crystal  functional  formation energy relative to the convex hull [meV/atom]  atomisation energy per atom [eV atom⁻¹]  density [g cm⁻³]
melilite-type Ba₂ZnGe₂O₇  r2SCAN  0.0  5.15  5.09